Simulation summary

* ZrGe2SiO8 in Cmm2, no. 35: DFT (PBE) (remark: doubtful: it includes the strain energy of another functional's geometry) enthalpy of formation -2.19 eV per atom
* InAlN2 in P3m1, no. 156, at 6 GPa: PBE+D3(BJ) (remark: without LO-TO splitting) highest Γ-point phonon frequency 749 cm⁻¹
* tin(IV) nitride in P31c, no. 159: PET-OMat-S (machine-learned potential) volume 17.4 A^3/atom
* K2NiInF7 in Ima2, no. 46: r2SCAN meta-GGA largest local spin magnetic moment μ_spin 1.770 Bohr magnetons
* CrN in I4/mmm, +1.2% biaxial strain in the (001) plane: PW91 magnetization M 0.00 Bohr magnetons per atom
* HfNbZrTiO8 in I-4, no. 82, +3.6% biaxial strain in the (001) plane: DFT (PBE) volume 11.7 A^3/atom
* Al4PAsSb2 in I-4, no. 82: PBE0 calculated band gap 2.46 eV
* C5Si in P3m1, no. 156, +0.75% biaxial strain in the (0001) plane: GW (G0W0@PBE) calculated band gap 2.27 eV
* LuN in Fm-3m, +1.6% biaxial strain in the (001) plane, other dimensions held: DFT-LDA calculated band gap 0.00 eV; vs experiment: unstrained LuN (rock-salt, Fm-3m): band gap 1.55 eV
* GeSi7C8 in Pm, no. 6: GFN1-xTB (tight binding) conduction-band effective mass 0.53 m₀
* Sc2InGaO6 in Cm, no. 8, +1.2% biaxial strain in the (001) plane: SevenNet-0+D3(BJ) (machine-learned potential) strain energy 2.020 meV per atom, mean in-plane stress σ∥ (positive = tensile) 2.231 GPa
* Ta3NbC4 in C2/m, +0.8% uniaxial strain along [010]: DFT (PBEsol) volume 11.0 A^3/atom
* Cu3AsSe3 in R3c, no. 161: SevenNet-l3i5+D3(BJ) (machine-learned potential) enthalpy of formation -0.03 eV per atom; vs experiment: Cu3AsSe3 (phase not stated): formation enthalpy -151.5 kJ/mol (298 K, EMF)
* Na2SiO3 in Cmc21: r2SCAN meta-GGA enthalpy of formation -2.60 eV per atom; vs experiment: formation enthalpy -1528 kJ/mol, or -2.639 eV/atom (crystalline state)
* InGa5As6 in P3m1, no. 156: r2SCAN meta-GGA lowest q = 0 optical phonon frequency ν_opt (minus sign if imaginary) 35.54 cm⁻¹
* PtCu3Al8 in C222: PET-OMAD-S (machine-learned potential) Voigt–Reuss–Hill shear modulus 31.88 GPa, E_VRH 87.20 GPa